[r2SCAN+rVV10] trigonal nickel copper antimonide NiCuSb₂ in P3̄m1, no. 164, (112̄0) surface plane, 8.1 Å film: calculated band-gap energy = 0.0 eV